DFT results

## GaAlP<sub>2</sub> (No. 166), (11-20) slab, slab thickness = 3.8 Å
LDA results
remark: doubtful: it includes the strain energy of another functional's geometry
specific surface energy: 0.9 J/m²

## LaCrF6 (Fm-3m), (001) surface, 8.4 Å film
PBEsol results
magnetization M: 0.4 Bohr magnetons per atom

## HfTiN (No. 156), (11-20) slab, slab thickness = 12.4 Å
r²SCAN results
specific surface energy: 2.4 J/m²

## Ta<sub>2</sub>WO<sub>6</sub> (No. 136), (001) slab, slab thickness = 4.2 Å
r²SCAN results
average nearest-neighbor distance ⟨d<sub>NN</sub>⟩: 1.967 angstrom
slab thickness between the outermost nuclei: 2.590 angstrom
minimum nearest-neighbour distance: 1.946 angstrom